crystal & symmetry & case & expt. & functional & remark & result \\
\hline
MgAs4 & P4_12_12 & - & - & DFT-HSE06 & - & computed least direct gap 1.48 eV; computed band gap with spin-orbit coupling 1.42 eV \\
Mg3BN3 & P4/mmm & - & Mg3BN3 (tetragonal, high-pressure phase): density 2.75 g/cm³ & DFT-r2SCAN & - & density 2.81 g/cm³; energy above competing phases 63 meV/atom; cohesive energy 4.66 eV/atom \\
Pb3TiO5 & P21/m & - & - & DD-RSH-CAM with spin-orbit coupling & - & computed band gap 3.14 eV \\
InAg3Li & R-3m & - & - & DFT-r2SCAN & - & net magnetic moment 0.00 μB per atom \\
PaSbO5(010) surface & C2/c & - & - & DFT-r2SCAN & - & surface energy 0.97 J/m² \\
ScCo5Ca24O36 & P-3 & - & - & r2SCAN+U & the magnetic order is undecided & largest atomic moment 1.09 μB; magnetisation 0.09 T; size of the spin polarisation at Fermi level 92 %; lead of parallel spins over the best other order 2 meV per magnetic atom \\
ZnCuPt2 & P4/mmm & interstitial B atom (B_i) & - & DFT-r2SCAN & - & binding energy of one added B atom 0.37 eV; volume that one added B atom takes up 10.5 Å³; change of the cell's net moment with one B atom added 0.00 μB \\
tetragonal Pt2LaGe2(103) surface & - & - & - & r2SCAN+rVV10 & - & work function 4.05 eV \\
Pt2LuGe(201) surface & Pnma & slab: large & - & the study of adsorption in BEEF-vdW (on RPBE's structures) & - & spread of the adsorption energy of H over BEEF-vdW's ensemble 0.15 eV; spread of the adsorption energy of OOH over BEEF-vdW's ensemble 0.38 eV; spread of the adsorption energy of H less that of OOH over BEEF-vdW's ensemble 0.47 eV \\
Ni8LaSrB2(10-11) surface & P6/mmm & spin-restricted & - & DFT-PBEsol & - & work function 3.40 eV \\
RhEu3 & Pnma & - & - & DFT-r2SCAN & - & bulk modulus 31 GPa \\
TaCu2RbSe4 & Ama2 & - & - & DFT-r2SCAN & - & static permittivity that screens a point charge 8.2 \\
Ti2Zr2C3 & C2/m & - & - & DFT-r2SCAN & - & elongation of the equilibrium shape 1.01; flatness of the equilibrium shape 1.07; share of the equilibrium shape on its main form of face 61 %; mean surface energy of the equilibrium shape 1.966 J/m²; formation energy of a 5 nm particle -0.691 eV per atom; sphericity of the equilibrium shape 0.84 \\
Ga3IrTb(101) surface & Pnma & - & - & the study of adsorption in HSE06 (starting from r2SCAN's structures) & - & adsorption energy of H by HSE06 -0.48 eV; adsorption energy of S by HSE06 -2.306 eV; adsorption energy of H less that of S by HSE06 1.83 eV \\
Ge3SiTe4 & Pmn21 & - & - & DFT-HSE06 & - & complexity factor of the holes in HSE06 6.5; hole mass in HSE06, in the lightest direction 0.05 mₑ; hole mass in HSE06, in the heaviest direction 0.97 mₑ; least vertical distance from the holes' band to the next, near its edge, in HSE06 0.06 eV; assured complexity factor of the holes in HSE06 4.4; assured density-of-states mass of the holes in HSE06 0.24 mₑ \\
CuHf4Ge4 & Pnma & - & - & DFT-r2SCAN & - & volume 17.6 Å³ per atom \\